According to scalar-relativistic r2SCAN, an isolated pair of neutral Al and In atoms (lowest electronic state found, the interaction energy over the bare nuclei's repulsion) (remark: not checked against measurements) has a screening function (1.8 Å apart) of 0.000687, a screening function (2 Å apart) of 0.000138, a screening function (2.2 Å apart) of -0.000181 and a screening function (2.4 Å apart) of -0.000346.
At the scalar-relativistic r2SCAN level, an isolated pair of neutral Nb and Pt atoms (lowest electronic state found, the interaction energy over the bare nuclei's repulsion) (remark: not checked against measurements; lacks spin-orbit coupling, which matters here) shows a screening function (1.8 Å apart) of -3.03e-05 and a screening function (2 Å apart) of -0.000173.